- Sc3ZrNi2 in Pmc21: r²SCAN interband ε_2 averaged over 800–2500 nm 28
- ErNiGe in Pnma: r²SCAN interband ε_2 averaged over 800–2500 nm 18
- Sc6SbAs3S2 in C2/m: r²SCAN interband ε_2 averaged over 800–2500 nm 5.1
- Y3AsTe2 in C2/m: r2SCAN+rVV10 interband ε_2 averaged over 800–2500 nm 11